DFT results

When the (100) surface of PrFe2GaSb (I4mm) (6.1 Å film) is calculated with DFT-LDA (remark: doubtful), the surface energy is 1.79 J/m^2.
When the (110) surface of IrInBi (F-43m) (11.4 Å film) is calculated with DFT (PBEsol) (remark: doubtful: it includes the strain energy of another functional's geometry), the surface energy is 0.94 J/m^2.